At the HSE06 level, La6Ru2Zn (C2/m, No. 12) shows a calculated bandgap of 0.00 eV.